Simulation summary

r²SCAN gives MgLuNS in P4/mmm a formation enthalpy of -1.6 eV per atom.